Computed values

r²SCAN run on Mg₆Ag₁₀Ga (P3̄1m) finished: states at the Fermi level per eV per atom of its element (Ag 4d) = 0.037, states at the Fermi level per eV per atom of its element (Ga 4s) = 0.067, states at the Fermi level per eV per atom of its element (Ga 4p) = 0.83